Ge2Bi2Te5 (space group Cm) by GGA-PBE -> lattice parameter a 13.86 Å, b lattice parameter 6.206 Å, cell length c 9.777 Å, density 6.562 g cm⁻³, mean nearest-neighbour (NN) spacing 2.880 Å, β (conventional cell) 133.7 ° [expt.: Ge2Bi2Te5 (trigonal, P-3m1): density 7.244 g/cm³ (from X-ray cell)]
NiCu (space group Cmmm), at 6 GPa by GGA-PBE -> average electron speed at the Fermi level 3.312 10⁵ m/s